We ran ωB97X-D3(BJ) on the gas-phase oxidative addition CuCp + HCl → CuHCpCl and found that its Hirshfeld charge on the Cu in the first reactant is 0.42 e, its Cl-H distance (reacting bond in the second reactant) is 1.28 Å, its Cl-H Mayer bond order (reacting bond in the second reactant) is 0.99 and its Hirshfeld charge on the Cl in the second reactant is -0.13 e. We ran BEEF-vdW on rescaled rev-vdW-DF2 geometries on substitutional Zr replacing one Ti atom at a depth of 4.2 Å beneath the TiN(100) surface (remark: the same calculation in rev-vdW-DF2 missed its lab check on pure metals) and found that its substitution energy (Zr taken from solid Zr, Ti returned to solid Ti) is 0.47 eV. When a surface Al atom (bonded to 3 O, and to Cl of the adsorbate; 0.1 Å below the adsorbate-free surface's top heavy atom) beside reacted SiMe3Cl (split into C3H9Si (on O) and Cl (on Al)) on bare a-Al2O3 (coverage 0.90 × 10¹⁴ cm⁻²) is calculated with PBEsol ΔSCF on r2SCAN+rVV10 geometries (remark: its lab check passed, but had no case like this; one small patch, and a learned potential made the glass; its calibration, in a metal, may not carry over; other products may be lower), the core-level Al 2p3/2 binding energy (from the vacuum level of the adsorbate-free surface, calibrated to one measured line) is 79.82 eV. When Al diffusion along the Σ7 (321)[-111] symmetric tilt grain boundary in fcc Ir is calculated with RPBE (remark: the same calculation in r2SCAN missed its lab check), the migration barrier of the pair of substitutional Al and a vacancy on Ir sites (along [-111]) is 1.29 eV, the migration barrier of the pair of substitutional Al and a vacancy on Ir sites (along [1-45]) is 1.41 eV, the migration barrier of the Al interstitial or interstitialcy (along [-111]) is 2.16 eV and the migration barrier of the Al interstitial or interstitialcy (along [1-45]) is 2.50 eV. We ran r2SCAN on C_i in NiSi (#62) (alternative low site, C in a 4 Si + 2 Ni environment, host Ni displaced, 0.78 Å from the nearest perfect-lattice Ni site) (remark: not checked against measurements) and found that its relative energy (above r2SCAN's most stable site, which has C next to 3 Si and 3 Ni; without zero-point energy) is 0.12 eV. We ran r2SCAN on r2SCAN+rVV10 geometries on Sn-doped 2H-WSe2 (P63/mmc) with 4.17% of W sites substituted (6.7×10²⁰ cm⁻³) (bulk layered crystal, neutral periodic doping, lattice not relaxed after doping (undoped r2SCAN+rVV10), site symmetry -6m2, without SOC) (remark: not checked against measurements; another form is close in energy, and other methods may prefer it) and found that its computed mean energy of the minority-spin impurity band in the gap (above the valence band edge) is 0.33 eV, its computed bottom of the minority-spin impurity band in the gap (above the valence band edge) is 0.02 eV, its computed top of the minority-spin impurity band in the gap (above the valence band edge) is 0.51 eV, its filling of the minority-spin impurity band in the gap is 33 %, its share on Sn of the minority-spin impurity band in the gap is 3 % and its share on Sn's neighbors of the minority-spin impurity band in the gap is 8 %. When P trapped at a vacancy of Ni in Ni2Al3 (P-3m1) (P next to 8 Al and 3 Ni, including the vacancy's formation, P taken from P2 gas, removed Ni referred to the pure element) is calculated with r2SCAN (remark: not checked against measurements), the solution energy (without zero-point energy) is 1.08 eV and the solution energy (with zero-point energy) is 1.09 eV. When an In atom (bonded to 6 O; 3.00 Å from the defect) at an O vacancy holding two H (charge 0; as two H on metals; the missing O was bonded to 3 In; nearest metals In at 2.1 Å, In at 2.2 Å, In at 2.2 Å, In at 3.0 Å and In at 3.4 Å) in amorphous In-Ga-Zn-O (In:Ga:Zn = 4:1:1) is calculated with r2SCAN (remark: such values missed their lab check, which had only other elements; a learned potential made the glass; the sign means little, as η is near 1), the quadrupole coupling C_Q of ¹¹⁵In is 202 MHz and the field-gradient asymmetry η is 0.94.